Simulation summary

We ran GGA-PBEsol on Co3Ni5Si4 [P3m1] (on the lattice of Co3Ni5Ge4) and found that its electronic density of states near the Fermi level (within about 0.4 eV) is 0.746 states/eV per atom, its spin polarization near E$_F$ is -4.91 % and its highest spin moment of any atom is 0.266 μ_B. When Sc$_3$Ga$_2$N$_5$ (scandium gallium nitride) [I$\bar{4}$m2, tetragonal] is calculated with r2SCAN meta-GGA, the volumetric mass density is 4.314 g/cm3, the mean nearest-neighbour distance is 2.039 Å, the lattice parameter a is 3.340 Å, the length of lattice vector c is 23.75 Å and the avg. NN distance at the Sc site (4 neighbors) is 2.095 Å.